Simulation summary

1. RbFeS2 [Immm]: r2SCAN+rVV10, averaged at 300 K average effective mass of holes 1.18 m₀
2. Pb4GeS5 [P1, #1]: a calculation of effective masses (r2SCAN on HSE06's structure, without spin-orbit coupling) average effective mass of holes 0.69 m₀, conduction-band density of states effective mass 0.41 m₀, minimum directional electron effective mass 0.24 m₀, heaviest principal electron mass 0.33 m₀, splitting between the lowest and next conduction bands at the conduction band minimum 0.86 eV, hole density-of-states effective mass 1.27 m₀